Simulation summary

| Crystal | Space group | Method | Calculated E$_{gap}$ [eV] |
|---|---|---|---|
| CO2 | C2 | DFT-HSE06 | 9.97 |